First-principles data

DFT-PBEsol predicts that the (001) surface plane of AlCu4 (space group No. 11) (d_slab = 12.7 Å) has a density of states within about 0.2 eV of the Fermi level of 0.380 states/eV per atom.
OFR2 predicts that N2V3 (space group No. 167) has a density of states within about 0.2 eV of the Fermi level of 0.710 states/eV per atom.
DFT (r2SCAN) predicts that the (10-11) surface plane of Ge6Ni6Y (space group No. 191) (d_slab = 7.7 Å) has a density of states within about 0.2 eV of the Fermi level of 0.615 states/eV per atom.
r2SCAN+SOC gives the (110) surface plane of MgPt2Y (space group No. 225) (d_slab = 9.4 Å) a density of states within about 0.2 eV of the Fermi level of 0.449 states/eV per atom.